{"formula": "ditantalum boride (Ta2B)", "sg": "R3m, no. 160", "case": "keeping the Zr2B lattice", "xc": "rev-vdW-DF2", "DOS within ~0.2 eV of E_F [states/eV per atom]": 0.901}
{"formula": "LaZnAl", "sg": "Imm2, no. 44", "case": "+1% isotropic strain within the (001) plane", "xc": "PBEsol", "DOS within ~0.2 eV of E_F [states/eV per atom]": 0.474, "elastic strain energy [meV per atom]": 1.428, "half-trace of the in-plane stress tensor (compression negative) [GPa]": 1.108}
{"formula": "ZrTi2Ru3", "sg": "P4/mmm, no. 123", "xc": "PBEsol", "DOS within ~0.2 eV of E_F [states/eV per atom]": 0.272, "G_VRH [GPa]": 97.17, "VRH Young's modulus [GPa]": 253.9, "elastic modulus C11 [GPa]": 398.6, "elastic modulus C12 [GPa]": 115.1, "elastic modulus C13 [GPa]": 138.1}
{"formula": "Sr2Ni2GaGe", "sg": "P4mm, no. 99", "xc": "r2SCAN", "DOS within ~0.2 eV of E_F [states/eV per atom]": 0.759}
{"formula": "BaCaIrAgN", "sg": "Imma, no. 74", "case": "+1% isotropic strain within the (001) plane", "xc": "AM05", "DOS within ~0.2 eV of E_F [states/eV per atom]": 0.423}
{"formula": "Nb2CrMn", "sg": "Fm-3m, no. 225", "case": "+2% strain along [001], no Poisson relaxation", "xc": "r2SCAN", "DOS within ~0.2 eV of E_F [states/eV per atom]": 0.834, "avg. Fermi velocity v_F [10⁵ m/s]": 3.912, "elastic strain energy [meV per atom]": 7.017, "longitudinal stress in uniaxial tension (+) or compression (−) [GPa]": 7.631}
{"formula": "Sc2HfN", "sg": "Immm", "case": "+2.4% biaxial strain in the (001) plane", "xc": "PBEsol", "DOS within ~0.2 eV of E_F [states/eV per atom]": 0.860, "avg. Fermi velocity v_F [10⁵ m/s]": 2.666, "elastic strain energy [meV per atom]": 17.07, "half-trace of the in-plane stress tensor (compression negative) [GPa]": 6.167}
{"formula": "MoAl5", "sg": "P-62m, no. 189", "xc": "r2SCAN", "DOS within ~0.2 eV of E_F [states/eV per atom]": 0.527, "polarization-averaged intraband plasma energy [eV]": 4.156, "free-carrier plasma energy in the ab plane [eV]": 3.663, "intraband plasma frequency ω_p (E ∥ c) [eV]": 4.997, "directionally averaged resistivity–mean free path product [10⁻¹⁶ Ω m²]": 13.65, "basal-plane ρλ [10⁻¹⁶ Ω m²]": 17.92}
{"formula": "silver indium selenide (AgInSe2)", "sg": "R-3m, no. 166", "xc": "PBEsol+D3(BJ)", "DOS within ~0.2 eV of E_F [states/eV per atom]": 0.355, "avg. Fermi velocity v_F [10⁵ m/s]": 4.956}
{"formula": "BaNi2P2", "sg": "I4/mmm, no. 139", "xc": "PBEsol+SOC", "DOS within ~0.2 eV of E_F [states/eV per atom]": 0.729}
{"formula": "W3NbRh2", "sg": "Fmm2, no. 42", "xc": "PBEsol", "DOS within ~0.2 eV of E_F [states/eV per atom]": 1.012, "polarization-averaged intraband plasma energy [eV]": 3.866, "directionally averaged resistivity–mean free path product [10⁻¹⁶ Ω m²]": 10.99}
{"formula": "InAl4N3As2", "sg": "I-4m2, no. 119", "xc": "LDA", "DOS within ~0.2 eV of E_F [states/eV per atom]": 0.115, "G_VRH [GPa]": 42.98, "VRH Young's modulus [GPa]": 115.5, "elastic modulus C11 [GPa]": 190.5, "elastic modulus C12 [GPa]": 90.58, "elastic modulus C13 [GPa]": 103.4}
{"formula": "AuGeAs", "sg": "P3m1, no. 156", "xc": "r2SCAN", "DOS within ~0.2 eV of E_F [states/eV per atom]": 0.421, "avg. Fermi velocity v_F [10⁵ m/s]": 10.44}
{"formula": "ScIrGa2", "sg": "Cmcm", "case": "-1.5% uniaxial strain along [010]", "xc": "r2SCAN", "DOS within ~0.2 eV of E_F [states/eV per atom]": 0.528, "elastic strain energy [meV per atom]": 1.784, "longitudinal stress in uniaxial tension (+) or compression (−) [GPa]": -2.240}
{"formula": "TiRu3C", "sg": "Pm-3m, no. 221", "xc": "LDA", "DOS within ~0.2 eV of E_F [states/eV per atom]": 0.279}
{"formula": "TaWRu", "sg": "Amm2", "xc": "WC", "DOS within ~0.2 eV of E_F [states/eV per atom]": 0.833}